Calculated properties

Crystal & Symmetry & Case & Method & Formation energy [eV] \\
\hline
rhombohedral TiRuO$_{3}$ & #148 & neutral C in an interstitial position (C$_{\mathrm{i}}$), 40-atom supercell, elemental reference states & r2SCAN & 3.95 \\